tetragonal Hg3ZnSe4 (#121) by DFT-PBEsol -> cell volume per atom 27.0 A^3/atom